neutral S atom interacting with a neutral Pd atom in vacuum, lowest-energy electronic solution found, classical scattering integral over the repulsive part of the pair potential, S impact on Pd at rest, energy as E_lab by scalar-relativistic r2SCAN (remark: not checked against measurements) → nuclear stopping cross section at 130 eV 169 eV Å², nuclear stopping cross section at 390 eV 323 eV Å², nuclear stopping cross section at 1301 eV 569 eV Å², nuclear stopping cross section at 3904 eV 828 eV Å²
iridium (111) surface with a quarter of its top-layer atoms replaced by germanium by DFT (PBEsol) (remark: the added element's arrangement is assumed) → work function φ 5.21 eV
pristine α-Al2O3(0001), ordered monolayer of the carboxylic acid C12H24O2 (R-COOH → RCOO* + H*, R = undecyl, H* on a surface anion), grafting density 3.41 molecules/nm², 2 per simulation cell by r2SCAN+rVV10 on rev-vdW-DF2 geometries (remark: not checked against measurements) → ΔE_rxn per molecule (vs uncoated surface + gas, negative if favourable) -3.21 eV
TaC (Fm-3m), randomly distributed substitutional Ru on Ta sites, 6% of Ta sites, equivalent to 2.9 per 100 total lattice sites by DFT (PBEsol) → density of states at the Fermi level 0.30 states/(eV atom)
reaction 2 Co(EtCp)2(g) + 9/2 [Al(N(CH3)2)3]2(g) + 49/2 H2(g) → Co2Al9(s) + 27 CH3NCH2(g) + 28 CH4(g) by ωB97M(2) with measured sublimation enthalpies and rev-vdW-DF2's formation energy of the solid (remark: the same calculation in ωB97M-V missed its lab check) → reaction enthalpy ΔH at T = 298 K 19.54 eV
polar orthorhombic (Pca21) ZrO2 with Al on 6.25% of the cation sites and compensating vacancies on 1.56% of the O sites, (111) film at +1% biaxial strain, one quasi-random Zr30Al2O63 cell, lowest unconstrained path found for polarization reversal in 32 formula units by HSE06 on r2SCAN+rVV10 geometries → calculated band gap (at the transition state) 5.11 eV
chromium-doped wurtzite AlN (16.7% of cation sites), zero stress, single Al40Cr8N48 SQS, lowest-energy unconstrained switching path found, 48 f.u. reversed by HSE06 on r2SCAN+rVV10 geometries (remark: an electronic state is unsure) → calculated band gap (at the transition state) 1.47 eV
the reaction CH2* → CH* + H* on Pt(111) by harmonic transition-state theory on rev-vdW-DF2 (remark: this method missed its lab check on barriers) → log10 k_fwd (s⁻¹) at 200 °C 12.1, log10 k_fwd (s⁻¹) at 300 °C 12.3, log10 k_fwd (s⁻¹) at 400 °C 12.4, lg(k_rev/s⁻¹) at 300 °C, site-normalised, unit coverages 5.8
germanium substituting for gallium at the 180-degree domain wall on (10-10) in wurtzite GaN, IDB* zigzag inversion boundary, net charge +1 on the defect, defect density on the wall 1 per 99 Å² by r2SCAN+rVV10 → shortest bond length of Ge at its most favorable position at the domain wall 1.86 angstrom, Bader charge of Ge at its most stable site at the domain wall 2.09 e, d_min(Ge) in the preferred domain 1.88 angstrom, Bader partial charge of the germanium atom in its preferred domain 2.07 e
W(CO)6 adsorption complex on hydroxylated m-HfO2(-111) (2.3 terminal OH/nm², 2.3 bridging OH/nm², 2.3 H2O/nm²), molecular adsorption, coverage 0.76 nm⁻² by r2SCAN+rVV10 → d_min(O_ads-Hf_surf) 2.57 angstrom, closest H···O hydrogen-bonding contact, surface O-H as donor 2.26 angstrom, largest Δd(W-C) on adsorption -0.023 angstrom
SiCl2F* → SiClF* + Cl* on the Si-terminated NbSi2(10-12) surface by optB88-vdW//rev-vdW-DF2 (remark: not checked against measurements) → ΔE_rxn (species adsorbed separately) -0.30 eV
wurtzite Al0.83Sc0.17N with Ga on 33.3% of the cation sites, stress-free, one quasi-random Al24Ga16Sc8N48 cell, single domain by DFT (PBEsol) (remark: not checked against measurements) → elastic modulus C11 317 GPa, elastic modulus C12 138 GPa, elastic modulus C13 117 GPa, elastic modulus C33 285 GPa, elastic modulus C44 90 GPa